Simulation summary

compound & space group & experimental value & functional & result \\
\hline
yttrium gallium germanide YGaGe & I4₁md & - & r2SCAN+rVV10 & density 6.29 g/cm3; energy relative to the most stable decomposition products 28 meV atom⁻¹; cohesive energy per atom 4.54 eV atom⁻¹; electronic DOS g(E_F) 0.22 per eV per atom \\
Zr2PtN & Cmcm & - & r2SCAN meta-GGA & density 10.52 g/cm3; energy relative to the most stable decomposition products 107 meV atom⁻¹; cohesive energy per atom 6.93 eV atom⁻¹; electronic DOS g(E_F) 0.70 per eV per atom \\
bismuth chloride & Pnma & BiCl3 (Pna21): density 4.75 g/cm³ (printed as specific gravity), cohesive energy 951.2 kJ/mol (298.15 K, enthalpy of atomisation at 298 K) & r2SCAN+rVV10 & density 5.04 g/cm3; cohesive energy per atom 2.84 eV atom⁻¹ \\
rubidium indium oxide Rb₃InO₃ & P6₃/m & - & r2SCAN+rVV10 & density 4.13 g/cm3; energy relative to the most stable decomposition products 153 meV atom⁻¹; cohesive energy per atom 3.38 eV atom⁻¹ \\
CdSn₉Sb₂O₂₄ & P2 & - & r2SCAN meta-GGA & density 6.99 g/cm3; energy relative to the most stable decomposition products 29 meV atom⁻¹; cohesive energy per atom 4.64 eV atom⁻¹ \\
cesium copper vanadium sulfide Cs₂CuVS₄ & Fddd & - & r2SCAN+rVV10 & density 3.69 g/cm3; energy relative to the most stable decomposition products -23 meV atom⁻¹; cohesive energy per atom 4.12 eV atom⁻¹ \\
RbNbSeS₂ & Cmc2₁ & - & r2SCAN meta-GGA & density 3.84 g/cm3; cohesive energy per atom 4.36 eV atom⁻¹ \\
LiAgV2O6 & R3 & - & r2SCAN+D4 & density 4.97 g/cm3 \\